DFT results

Crystal, Space group, Theory, Result
Na2ScBr5, Cmcm, r²SCAN+SOC, spin-splitting energy ΔE (VB) 0.00 meV; α (VB spin splitting) 0.00 eV Å; conduction-band spin splitting 0.00 meV; spin-splitting parameter α of the conduction band 0.00 eV Å
C12H7CuN6O2, P21, r²SCAN+SOC, spin-splitting energy ΔE (VB) 0.00 meV; conduction-band spin splitting 1 meV